DFT results

adsorbate-free Ru(0001), C atom (bonded to 3 H and N; one of 2 alike) of intact adsorbed 1,3-dimethylimidazol-2-ylidene, coverage 0.99 per nm²
functional: r2SCAN on r2SCAN+rVV10 geometries
Bader charge on C in the ground state: 0.32 e
Bader charge on C in the core-hole state, including the charge of the hole: -0.79 e
Bader electrons gained by the adsorbate upon core-hole creation (overestimates the charge transfer): 0.65

Si(111), with one CH3 on each top Si atom, surface C atom (bonded to 3 H, and to C of the adsorbate; 2.1 Å above the adsorbate-free surface's top heavy atom) beside reacted CO2 (turned into C2H3O2 (with CH3 from the slab, on Si)), coverage 0.87 per nm²
functional: r2SCAN on r2SCAN+rVV10 geometries
remark: other products may be lower
Bader charge on C in the ground state: -0.03 e
Bader charge on C in the core-hole state, including the charge of the hole: -1.11 e

hydroxyl-covered monoclinic HfO$_2$($\bar{1}$11) with OH densities of 2.3 nm⁻² (terminal) and 2.3 nm⁻² (bridging), C atom (in C5H9O2; bonded to 2 O and C) of reacted tBuCOOH (split into C5H9O2 (on Hf) and H (on O)), coverage 0.76 per nm²
functional: r2SCAN on r2SCAN+rVV10 geometries
remark: other products may be lower; less sure, as electrons probably drifted into a level that the hole pulls down
Bader charge on C in the core-hole state, including the charge of the hole: 0.49 e
Bader electrons gained by the adsorbate upon core-hole creation (overestimates the charge transfer): 0.24

am-InGaZnO$_4$ with a surface OH concentration of 6.9 per nm², C atom (in C2H6GaO; bonded to 2 H, C and Ga) of the adsorbed product of the step O-GaEt2* + H2O → O-GaEt(OH)* + C2H6 (earlier: GaEt3 binds at O-H and loses Et as C2H6), coverage 0.86 per nm²
functional: r2SCAN on r2SCAN+rVV10 geometries
remark: one small patch, and a learned potential made the glass; the surface is metastable, as it has a lower form; the product may have lower forms
Bader charge on C in the ground state: -0.30 e
Bader charge on C in the core-hole state, including the charge of the hole: -1.17 e
Bader electrons gained by the adsorbate upon core-hole creation (overestimates the charge transfer): 0.22

dried a-SiO$_2$ with strained, exposed Si atoms and 1.4 free OH groups per nm², C atom (bonded to 3 H and Si; C-Si 1.85 Å) of intact adsorbed SiMe3(NHSiMe3), coverage 0.69 per nm²
functional: r2SCAN on r2SCAN+rVV10 geometries
remark: one small patch, and a learned potential made the glass; the surface is metastable, as it has a lower form
Bader charge on C in the ground state: -0.80 e
Bader charge on C in the core-hole state, including the charge of the hole: -1.42 e
Bader electrons gained by the adsorbate upon core-hole creation (overestimates the charge transfer): 0.07

Mo(110), with half a layer of O in threefold hollows (2×1), C atom (bonded to H, 2 C and Mg; C-C 1.41 to 1.42 Å, C-Mg 2.48 Å; one of 5 alike) of intact adsorbed MgCp2, coverage 0.89 per nm²
functional: r2SCAN on r2SCAN+rVV10 geometries
remark: partly dissociated, with a bond stretched by over 18%
Bader charge on C in the ground state: -0.21 e
Bader charge on C in the core-hole state, including the charge of the hole: -1.28 e
Bader electrons gained by the adsorbate upon core-hole creation (overestimates the charge transfer): 0.39
peak-to-peak variation of the initial-state carbon 1s shift among like atoms: 0.13 eV

am-Al$_2$O$_3$ with a surface OH concentration of 7.2 per nm², C atom (bonded to 2 H, O and C) of intact adsorbed EtOH, coverage 0.90 per nm²
functional: r2SCAN on r2SCAN+rVV10 geometries
remark: one small patch, and a learned potential made the glass; the surface is metastable, as it has a lower form
Bader charge on C in the ground state: 0.42 e
Bader charge on C in the core-hole state, including the charge of the hole: -0.60 e
Bader electrons gained by the adsorbate upon core-hole creation (overestimates the charge transfer): 0.11

4H-SiC, C$_{\mathrm{i}}$–N$_{\mathrm{i}}$ pair, 4H polytype, charge -1, on the C site with 4 Si at 1.89 Å
functional: r2SCAN meta-GGA
Bader atomic charge at a single C site (distance to defect centre: 2.6 Å): -2.80 e
Bader atomic charge at a single C site (distance to defect centre: 2.7 Å): -2.77 e
Bader atomic charge at a single Si site (distance to defect centre: 2.8 Å): 2.84 e
Bader atomic charge at a single Si site (distance to defect centre: 3.0 Å): 2.79 e
Bader atomic charge at a single Si site (distance to defect centre: 3.1 Å): 2.71 e
Bader atomic charge at a single C site (distance to defect centre: 3.2 Å): -2.75 e